Calculated properties

Compound, Space group, System, Theory, Remark, Result
chalcopyrite CuAlSe2, -, Cr_{Cu}, DD-RSH-CAM, -, transition level ε(+/0) measured from the VBM 1.58 eV; donor ionization energy (+/0) 1.46 eV
α-Si3N4, -, "Al_{Si}, site 6c at 0.09 0.83 0.29", DD-RSH-CAM, further charges may be stable, acceptor ionization energy (0/-) 1.46 eV; transition level ε(0/-) measured down from the CBM 5.83 eV
ZnIn2Te3Se, "P1, no. 1", "N_{Te}, site 1a at 0.39 0.36 0.73", r2SCAN+rVV10 with HSE06 band edges, further charges may be stable, acceptor ionization energy (0/-) 0.38 eV; transition level ε(0/-) measured down from the CBM 1.26 eV
MoTe2 (molybdenum telluride), "P-6m2, no. 187", "Nb_{Mo}, site 2h at 1/3 2/3 0.32", DD-RSH-CAM, further charges may be stable, acceptor ionization energy (0/-) 0.30 eV; transition level ε(0/-) measured down from the CBM 0.94 eV
La2ScAlO6 (lanthanum scandium aluminum oxide), "P21/c, no. 14", "V_{O}, site 4e at 0.19 0.01 0.26", HSE06, -, transition level ε(2+/+) measured from the VBM 3.24 eV; transition level ε(2+/+) measured down from the CBM 2.66 eV; transition level ε(+/0) measured from the VBM 4.07 eV; donor ionization energy (+/0) 1.83 eV; acceptor ionization energy (0/-) 5.64 eV; transition level ε(0/-) measured down from the CBM 0.27 eV
diamond cubic Si, Fd-3m, S on Si's site next to interstitial Ni, r2SCAN, S_Si–Ni_i(-1) has rearranged away from the named sites; S_Si–Ni_i(-2) has rearranged away from the named sites; at or just beyond a band edge in HSE06, transition level ε(-/2-) measured from the VBM 0.96 eV
Zn2TeSe, "P3m1, no. 156", "Te_{Zn}, site 1b at 1/3 2/3 0.47", DD-RSH-CAM, -, transition level ε(-/2-) measured from the VBM 1.37 eV; transition level ε(-/2-) measured down from the CBM 0.59 eV
wurtzite ZnS, P63mc, Li on Zn's site, DD-RSH-CAM, further charges may be stable, transition level ε(+/-) measured from the VBM 0.47 eV; transition level ε(+/-) measured down from the CBM 3.68 eV
theta-Al2O3, "C2/m, no. 12", (H_{i}–Hf_{Al}) defect complex, HSE06, -, transition level ε(2+/0) measured from the VBM 3.43 eV; transition level ε(2+/0) measured down from the CBM 3.14 eV; acceptor ionization energy (0/-) 6.15 eV; transition level ε(0/-) measured down from the CBM 0.42 eV; transition level ε(-/2-) measured from the VBM 6.50 eV; transition level ε(-/2-) measured down from the CBM 0.07 eV
Ag3BiS3 (silver bismuth sulfide), "P21/c, no. 14", "V_{S}, site 4e at 0.44 0.66 0.6", HSE06, further charges may be stable, transition level ε(2+/0) measured from the VBM 0.63 eV; transition level ε(2+/0) measured down from the CBM 1.25 eV; transition level ε(0/2-) measured from the VBM 1.56 eV; transition level ε(0/2-) measured down from the CBM 0.32 eV
In7AlAs8, F-43m, "Mg on In's site, site 24g at 0.0 0.25 0.25", r2SCAN+rVV10 with HSE06 band edges, -, acceptor ionization energy (0/-) 0.04 eV; transition level ε(0/-) measured down from the CBM 0.66 eV
orthorhombic Cu8SiSe6, -, "V_{Cu}, site 2a at 0 0.09 0", HSE06, "By its imaginary polar vibration the perfect crystal would distort at 0 K, and these numbers are for the undistorted form", acceptor ionization energy (0/-) 0.03 eV; transition level ε(0/-) measured down from the CBM 1.26 eV
Ag2CdSiSe2S2, "C2, no. 5", V_{S}, DD-RSH-CAM, -, transition level ε(2+/0) measured from the VBM 0.74 eV; transition level ε(2+/0) measured down from the CBM 1.42 eV; acceptor ionization energy (0/-) 1.88 eV; transition level ε(0/-) measured down from the CBM 0.27 eV
SrAs2O6, "P-31m, no. 162", Sr_{i}, HSE06, further charges may be stable, transition level ε(2+/0) measured from the VBM 3.90 eV; transition level ε(2+/0) measured down from the CBM 1.69 eV
Cd3ZnTe4 (cadmium zinc telluride), "I-42m, no. 121", "Li_{Cd}, site 2a at 0 0 0", r2SCAN+rVV10 with HSE06 band edges, -, acceptor ionization energy (0/-) 0.06 eV; transition level ε(0/-) measured down from the CBM 1.65 eV
SrAl2GeO6, "C2/c, no. 15", "N_{O}, site 8f at 0.14 0.21 0.7", DD-RSH-CAM, -, transition level ε(+/0) measured from the VBM 2.95 eV; donor ionization energy (+/0) 5.18 eV; acceptor ionization energy (0/-) 4.74 eV; transition level ε(0/-) measured down from the CBM 3.38 eV
CuHg2BS4, "I-4, no. 82", "La_{Hg}, site 2c at 0 0.5 0.25", r2SCAN with HSE06 band edges, -, transition level ε(+/0) measured from the VBM 1.25 eV; donor ionization energy (+/0) 0.01 eV
cubic Y2O3, -, Ge_{Y}, PBE0, some electrons of Ge_Y(-2) may be the host's own, transition level ε(-/2-) measured from the VBM 5.54 eV
low quartz (SiO2), -, Al_{Si}, HSE06, further charges may be stable, acceptor ionization energy (0/-) 1.36 eV; transition level ε(0/-) measured down from the CBM 6.45 eV
InS (indium sulfide), "R3m, no. 160", "F_{S}, site 3a at 0 0 0.29", HSE06, -, transition level ε(+/-) measured from the VBM 1.30 eV; transition level ε(+/-) measured down from the CBM 0.35 eV
monoclinic Ba2BiSbO6, -, Bi_{Ba}, DD-RSH-CAM, further charges may be stable, transition level ε(+/0) measured from the VBM 2.86 eV; donor ionization energy (+/0) 0.62 eV
rock-salt BaS, Fm-3m, Ba vacancy, r2SCAN+rVV10 with HSE06 band edges, further charges may be stable, transition level ε(4+/2+) measured from the VBM 0.15 eV; transition level ε(4+/2+) measured down from the CBM 2.97 eV; transition level ε(2+/-) measured from the VBM 0.81 eV; transition level ε(2+/-) measured down from the CBM 2.31 eV; transition level ε(-/2-) measured from the VBM 1.02 eV; transition level ε(-/2-) measured down from the CBM 2.09 eV
TiAs2O7, "C2/c, no. 15", "F_{O}, site 8f at 0.11 0.18 0.13", r2SCAN with HSE06 band edges, -, transition level ε(+/-) measured from the VBM 3.31 eV; transition level ε(+/-) measured down from the CBM 1.27 eV
InSbS, C2/m, Cl on S's site, r2SCAN+rVV10 with HSE06 band edges, further charges may be stable, transition level ε(+/-) measured from the VBM 1.01 eV; transition level ε(+/-) measured down from the CBM 0.40 eV